{"compound": "CsKMgPb", "space_group": "Ama2", "method": "PBEsol", "electronic DOS in a window of about ±0.4 eV centered on the Fermi energy [states/eV per atom]": 0.545}
{"compound": "Ti2VMoC4", "space_group": "R3m, #160", "method": "HISS", "electronic DOS in a window of about ±0.4 eV centered on the Fermi energy [states/eV per atom]": 0.327}
{"compound": "Mg3Y3RhAgCu", "space_group": "P3, #143", "system": "neutral vacancy on the magnesium sublattice (V_{Mg}), 27-atom host supercell", "method": "optPBE-vdW", "electronic DOS in a window of about ±0.4 eV centered on the Fermi energy [states/eV per atom]": 0.765}
{"compound": "NbNi2", "space_group": "Fd-3m, #227", "system": "hafnium-on-niobium substitution (Hf_{Nb}), 1-in-8 replacement", "method": "r2SCAN", "electronic DOS in a window of about ±0.4 eV centered on the Fermi energy [states/eV per atom]": 0.966, "spin polarization near the Fermi level [%]": 6.82, "maximum site-projected spin moment [μ_B]": 0.604}
{"compound": "ordered Ta0.75Nb0.25W", "space_group": "Pmmm, #47", "method": "r2SCAN+rVV10", "electronic DOS in a window of about ±0.4 eV centered on the Fermi energy [states/eV per atom]": 0.725}
{"compound": "Ru5Pt", "space_group": "P-62m, #189", "method": "mBEEF", "electronic DOS in a window of about ±0.4 eV centered on the Fermi energy [states/eV per atom]": 0.897}
{"compound": "Ti6VFe2Pt3N3", "space_group": "C2/m, #12", "method": "r2SCAN", "remark": "doubtful: the average over energy may be far from the value at the Fermi level itself, and can even change the other way", "electronic DOS in a window of about ±0.4 eV centered on the Fermi energy [states/eV per atom]": 0.620}
{"compound": "V2Pd", "space_group": "P4/nmm, #129", "system": "neutral nitrogen in an interstitial position (N_{i}), 24-atom host supercell", "method": "HSE06", "electronic DOS in a window of about ±0.4 eV centered on the Fermi energy [states/eV per atom]": 0.500}
{"compound": "Sc4ZnS2", "space_group": "Cmcm, #63", "system": "neutral vacancy on the scandium sublattice (V_{Sc}) (next to 2 S and 2 Zn), 28-atom host supercell", "method": "PBEsol", "remark": "doubtful: it relaxed to a cell whose proportions differ from the given one's by over 8%", "electronic DOS in a window of about ±0.4 eV centered on the Fermi energy [states/eV per atom]": 0.698}
{"compound": "G-phase MnAl12", "system": "lithium-on-manganese substitution (Li_{Mn}), 1-in-4 replacement", "method": "HSE06", "electronic DOS in a window of about ±0.4 eV centered on the Fermi energy [states/eV per atom]": 0.286}
{"compound": "Y10In3Sn3", "space_group": "P-62m, #189", "method": "r2SCAN+rVV10", "electronic DOS in a window of about ±0.4 eV centered on the Fermi energy [states/eV per atom]": 0.722}
{"compound": "Pd4Au3Al", "space_group": "I4/mmm", "method": "vdW-DF3-opt2", "electronic DOS in a window of about ±0.4 eV centered on the Fermi energy [states/eV per atom]": 0.340}
{"compound": "Mg2Sc2CoPd7Ga4", "space_group": "C2, #5", "system": "intermediate pair configuration", "method": "PBEsol", "electronic DOS in a window of about ±0.4 eV centered on the Fermi energy [states/eV per atom]": 0.516, "spin polarization near the Fermi level [%]": -1.03, "total magnetic moment per cell [μ_B]": 0.382, "maximum site-projected spin moment [μ_B]": 0.190, "E_int of the pair (< 0 for attraction) [eV]": 0.001}
{"compound": "Nb2Pd9Zn", "space_group": "P4/mmm, #123", "system": "neutral vacancy on the niobium sublattice (V_{Nb}), 24-atom host supercell", "method": "r2SCAN", "electronic DOS in a window of about ±0.4 eV centered on the Fermi energy [states/eV per atom]": 0.637}
{"compound": "AlB2-type YB2", "space_group": "P6/mmm", "system": "Cr substituting for Y, 1 in 8", "method": "LDA", "electronic DOS in a window of about ±0.4 eV centered on the Fermi energy [states/eV per atom]": 0.311, "spin polarization near the Fermi level [%]": -7.92, "total magnetic moment per cell [μ_B]": 0.884, "maximum site-projected spin moment [μ_B]": 1.277}
{"compound": "Mg14GaSn", "space_group": "P-6m2, #187", "system": "neutral vacancy on the magnesium sublattice (V_{Mg}) (next to 1 Ga, 10 Mg and 1 Sn), 32-atom host supercell", "method": "r2SCAN+rVV10", "electronic DOS in a window of about ±0.4 eV centered on the Fermi energy [states/eV per atom]": 0.395}
{"compound": "ScB4", "space_group": "P4/mbm, #127", "method": "v2-sregTM", "electronic DOS in a window of about ±0.4 eV centered on the Fermi energy [states/eV per atom]": 0.129}
{"compound": "Ti2NbTaCo4Si4", "space_group": "Pmm2, #25", "method": "PBEsol", "electronic DOS in a window of about ±0.4 eV centered on the Fermi energy [states/eV per atom]": 0.873}
{"compound": "TaMoSi2C4", "space_group": "P3m1", "method": "LDA", "electronic DOS in a window of about ±0.4 eV centered on the Fermi energy [states/eV per atom]": 0.385}
{"compound": "InGa2B2Sb5", "space_group": "Cm, #8", "method": "HSE06", "electronic DOS in a window of about ±0.4 eV centered on the Fermi energy [states/eV per atom]": 0.063}
{"compound": "Ca6VO8", "space_group": "I4/mmm", "method": "WC", "remark": "doubtful: the average over energy may be far from the value at the Fermi level itself, and can even change the other way", "electronic DOS in a window of about ±0.4 eV centered on the Fermi energy [states/eV per atom]": 0.269}
{"compound": "YZrIr", "space_group": "P31m, #157", "system": "neutral nitrogen in an interstitial position (N_{i}), 27-atom host supercell", "method": "PBEsol", "electronic DOS in a window of about ±0.4 eV centered on the Fermi energy [states/eV per atom]": 0.878}
{"compound": "Ba2AuN2", "space_group": "P-1, #2", "system": "neutral vacancy on the nitrogen sublattice (V_{N}), 30-atom host supercell", "method": "PBEsol", "electronic DOS in a window of about ±0.4 eV centered on the Fermi energy [states/eV per atom]": 0.489}
{"compound": "SrCo3Ge2", "space_group": "P6/mmm, #191", "method": "LDA", "electronic DOS in a window of about ±0.4 eV centered on the Fermi energy [states/eV per atom]": 1.035}
{"compound": "Ni3CuAl4", "space_group": "Im-3m, #229", "method": "LDA", "electronic DOS in a window of about ±0.4 eV centered on the Fermi energy [states/eV per atom]": 0.339}
{"compound": "La2MnIr3", "space_group": "R-3m, #166", "method": "r2SCAN", "electronic DOS in a window of about ±0.4 eV centered on the Fermi energy [states/eV per atom]": 0.643, "spin polarization near the Fermi level [%]": -6.66, "maximum site-projected spin moment [μ_B]": 3.708}
{"compound": "TaNb2WS8", "space_group": "R3m, #160", "system": "bromine-on-sulfur substitution (Br_{S}) (site 5 of 8), 1-in-24 replacement", "method": "HSEsol", "electronic DOS in a window of about ±0.4 eV centered on the Fermi energy [states/eV per atom]": 0.423}
{"compound": "HfNb3WC5", "space_group": "R3m, #160", "system": "vanadium-on-hafnium substitution, 1-in-4 replacement", "method": "r2SCAN-L", "remark": "doubtful: the cells may differ in a second way, such as a distortion that only some of them made, so their differences needn't come from the stated change", "electronic DOS in a window of about ±0.4 eV centered on the Fermi energy [states/eV per atom]": 0.373}
{"compound": "Pt3Cu2Al3", "space_group": "P4mm", "system": "neutral Pt-on-Al antisite (next to 6 Al, 4 Cu and 2 Pt), 32-atom cell", "method": "r2SCAN", "electronic DOS in a window of about ±0.4 eV centered on the Fermi energy [states/eV per atom]": 0.347}
{"compound": "Hf4ZrSe8Te2", "space_group": "P3m1, #156", "system": "neutral vacancy on the selenium sublattice (V_{Se}) (site 5 of 8), 45-atom host supercell", "method": "r2SCAN+D3(BJ)-ATM", "electronic DOS in a window of about ±0.4 eV centered on the Fermi energy [states/eV per atom]": 0.271}
{"compound": "Ca3Ni7Si2", "space_group": "C2/m, #12", "system": "lanthanum-on-calcium substitution (La_{Ca}) (16-fold site), 1-in-9 replacement", "method": "BEEF-vdW", "electronic DOS in a window of about ±0.4 eV centered on the Fermi energy [states/eV per atom]": 0.550}
{"compound": "PdNi5Te6Se2", "space_group": "R3m, #160", "method": "mBEEF", "electronic DOS in a window of about ±0.4 eV centered on the Fermi energy [states/eV per atom]": 0.574}